strained cells' stresses (r2SCAN) run on ZnBe4S5 (No. 82), temperature: 900, bands: hse06, carriers: holes, doping: 19 finished: longitudinal modulus, as AMSET was given it = 174 GPa
strained cells' stresses (r2SCAN) run on kesterite-type Cu2ZnSiS4, temperature: 300, bands: hse06, carriers: holes, doping: 19 finished: longitudinal modulus, as AMSET was given it = 139 GPa
strained cells' stresses (r2SCAN+rVV10) run on Bi2MgI2 (No. 166), temperature: 300, bands: hse06, carriers: holes, doping: 19 finished: longitudinal modulus, as AMSET was given it = 30 GPa
strained cells' stresses (r2SCAN) run on rock-salt ZnO (No. 225), temperature: 300, bands: hse06, carriers: electrons, doping: 19 finished: longitudinal modulus, as AMSET was given it = 293 GPa
strained cells' stresses (r2SCAN) run on Ba2MgCdTe4 (No. 26), temperature: 300, bands: hse06, carriers: electrons, doping: 19 finished: longitudinal modulus, as AMSET was given it = 47 GPa
strained cells' stresses (r2SCAN) run on Ba3Mg4Cd2As6 (No. 157), temperature: 300, bands: hse06, carriers: electrons, doping: 19 finished: longitudinal modulus, as AMSET was given it = 97 GPa
strained cells' stresses (r2SCAN) run on BaMgCdAs2 (P3m1), temperature: 300, bands: hse06, carriers: electrons, doping: 19 finished: longitudinal modulus, as AMSET was given it = 96 GPa
strained cells' stresses (r2SCAN+rVV10) run on PbGeTe2 (No. 160), temperature: 600, carriers: holes, doping: 19 finished: longitudinal modulus, as AMSET was given it = 64 GPa
strained cells' stresses (r2SCAN) run on ZnBe2S3 (No. 36) finished: longitudinal modulus, as AMSET was given it = 164 GPa
strained cells' stresses (r2SCAN+rVV10) run on Ba2AsI (No. 166) finished: longitudinal modulus, as AMSET was given it = 49 GPa
strained cells' stresses (r2SCAN+rVV10) run on LuCuTe2 (No. 156), temperature: 600, bands: hse06, carriers: electrons, doping: 20 finished: longitudinal modulus, as AMSET was given it = 95 GPa
PBEsol run on BaSnTe2 (No. 166), temperature: 600, carriers: holes, doping: 19 finished: longitudinal modulus, as AMSET was given it = 65 GPa, speed of longitudinal sound = 3.3 km/s
strained cells' stresses (r2SCAN+rVV10) run on NbS2Cl2 (No. 12), temperature: 300, bands: hse06, carriers: electrons, doping: 19 finished: longitudinal modulus, as AMSET was given it = 56 GPa
strained cells' stresses (r2SCAN+rVV10) run on GaAlS2 (P3m1), temperature: 300, bands: hse06, carriers: holes, doping: 19 finished: longitudinal modulus, as AMSET was given it = 63 GPa
strained cells' stresses (r2SCAN+rVV10) run on 1T-SnSe2 (P-3m1) finished: longitudinal modulus, as AMSET was given it = 60 GPa
strained cells' stresses (PBEsol) run on SmInSe2 (No. 166), temperature: 300, carriers: holes, doping: 19 finished: longitudinal modulus, as AMSET was given it = 73 GPa
strained cells' stresses (r2SCAN) run on Rb2Ca2TeO6 (No. 12) finished: longitudinal modulus, as AMSET was given it = 103 GPa
strained cells' stresses (PBEsol) run on HoCuS2 (No. 156), temperature: 300, carriers: holes, doping: 19 finished: longitudinal modulus, as AMSET was given it = 139 GPa
strained cells' stresses (r2SCAN) run on K2TiWN4 (No. 82), temperature: 300, bands: hse06, carriers: holes, doping: 19 finished: longitudinal modulus, as AMSET was given it = 99 GPa
strained cells' stresses (r2SCAN) run on Ba2AlNbO6 (No. 225), temperature: 600, bands: hse06, carriers: electrons, doping: 21 finished: longitudinal modulus, as AMSET was given it = 315 GPa
strained cells' stresses (r2SCAN) run on ZnBe4Se5 (No. 119), temperature: 300, bands: hse06, carriers: holes, doping: 19 finished: longitudinal modulus, as AMSET was given it = 142 GPa
strained cells' stresses (r2SCAN+rVV10) run on TlScSe2 (R-3m), temperature: 600, carriers: electrons, doping: 19 finished: longitudinal modulus, as AMSET was given it = 91 GPa
strained cells' stresses (r2SCAN) run on Be3PdS4 (No. 131), temperature: 300, bands: hse06, carriers: holes, doping: 19 finished: longitudinal modulus, as AMSET was given it = 162 GPa
strained cells' stresses (r2SCAN+rVV10) run on CsLuCdTe3 (Cmcm), temperature: 300, bands: hse06, carriers: electrons, doping: 19 finished: longitudinal modulus, as AMSET was given it = 41 GPa